Calculations on a C atom (in C12H16HfN; bonded to 3 H and C; one of 2 alike) of the adsorbed product of the step O-Hf(MeCp)2(OMe)* + NH3 → O-Hf(MeCp)2(NH2)* + MeOH (earlier: Hf(MeCp)2Me(OMe) binds at O-H and loses Me as CH4) on α-cristobalite SiO2(101) with 4.9 single silanols per nm² (coverage 0.61 per nm²) with PBEsol ΔSCF on r²SCAN+rVV10 geometries (remark: not checked against measurements; the product may have lower forms) yield a core-level C 1s binding-energy shift (relative to C bonded to 3 H and C in gaseous Hf(MeCp)2Me(OMe)) of 0.33 eV.